DFT results

According to TPSS, rhombohedral Nb₃MoS₈ in R3m, #160 has a calculated band gap of 0.0 eV. At the DFT-PBEsol level, tetragonal BaTi₂SnO₆ in P4/mmm, #123 (lattice parameters set to PbTi₂SnO₆ values) shows a calculated band gap of 1.4 eV.